crystal  case  functional  remark  quadrupole coupling C_Q of ¹⁷O [MHz]  field-gradient asymmetry η
amorphous InGaZnO4 of low density (5.24 g/cm³)  O atom (neighbours Zn at 1.90 Å (which has 3 O), Ga at 1.96 Å (5 O), In at 2.23 Å (5 O), In at 2.49 Å (5 O); 3.26 Å from the defect) at an O vacancy (charge +2; the missing O was bonded to 1 Ga and 2 Zn; nearest metals Zn at 2.1 Å, Zn at 3.1 Å, Zn at 3.3 Å, Zn at 3.4 Å and In at 3.4 Å)  LAK on r²SCAN geometries  such values missed their lab check; a learned potential made the glass; includes a lasting rearrangement of the glass  1.81  0.41